{"compound": "Nb3WMo3", "space_group": "R3m", "method": "LDA", "remark": "doubtful: it includes the strain energy of another functional's geometry", "formation energy [eV per atom]": 0.33}
{"compound": "Pt4AgLiIn2", "space_group": "P4/mmm", "method": "LDA", "formation energy [eV per atom]": -0.47}
{"compound": "monoclinic Ga3AlN4", "space_group": "Cm", "system": "Cm order with 33% unlike pairs", "method": "revPBE+D3(BJ)", "remark": "doubtful: it includes the strain energy of another functional's geometry", "formation energy [eV per atom]": -0.68}
{"compound": "rhombohedral LaYSc2O6", "space_group": "R3", "method": "PBE", "remark": "doubtful: it includes the strain energy of another functional's geometry", "formation energy [eV per atom]": -3.37}
{"compound": "hexagonal WTaP2I2", "space_group": "P-6m2", "method": "PBE", "remark": "doubtful: it includes the strain energy of another functional's geometry", "formation energy [eV per atom]": 0.31}
{"compound": "monoclinic MgH4ZnO4", "space_group": "P2/m", "method": "revPBE+D3(BJ)", "remark": "doubtful: it includes the strain energy of another functional's geometry", "formation energy [eV per atom]": -1.41}
{"compound": "orthorhombic AsTaS4", "space_group": "Cmmm", "method": "PBE", "formation energy [eV per atom]": -0.43}
{"compound": "Ge7C", "space_group": "Pmn21", "method": "r2SCAN", "formation energy [eV per atom]": 0.34}